First-principles data

rev-vdW-DF2 run on reaction RuO(cod)* → Ru(cod)* + O* on Ru(0001), cod: 1,5-cyclooctadiene (remark: this method puts whole depositions too far uphill) finished: reaction energy at infinite separation of the adsorbed species = -0.16 eV
optB88-vdW//r2SCAN+rVV10 run on Mo (110), bare, reaction MoO2Cl2 → MoO2Cl* + Cl* at a full inhibitor layer of trimethylamine (bound by NMe3 → C3H8N* + ½ H2; 3.3 per nm²), 1.54 nm² cell (remark: not checked against measurements) finished: reaction energy with the products still adsorbed, referenced to the separated reactants = -3.82 eV